DFT results

DFT-PBEsol run on Ru at the Σ9 (221)[1-10] symmetric tilt grain boundary in bcc Mo, 1.12 solute atoms per nm² (remark: the same calculation in r2SCAN missed its lab check) finished: min. E_seg, E(most stable segregation site) − E(most stable site in bulk Mo) = -1.34 eV